Q: What does GGA-PBE give for the neutral Vac_Mo defect in WMoGe2Si2 (P4mm, tetragonal) (24-atom supercell)?
A: The density of states within about 0.4 eV of the Fermi energy is 0.242 states/eV per atom.

Task: estimate the SCAN result for the Sc_Hf defect in HfMo2 (Fd-3m, cubic) (with 25% scandium).
Answer: density of states within about 0.4 eV of the Fermi energy 0.661 states/eV per atom

Task: estimate the GGA-PBEsol result for the neutral Vac_C defect (site 5 of 5) in W4MoC5 (Cm, monoclinic) (30-atom supercell).
Answer: density of states within about 0.4 eV of the Fermi energy 0.253 states/eV per atom

Q: What does LDA give for a neutral Al-on-Li antisite in LiPtAl2 (Fm-3m) (32-atom cell)?
A: The density of states within about 0.4 eV of the Fermi energy is 0.213 states/eV per atom.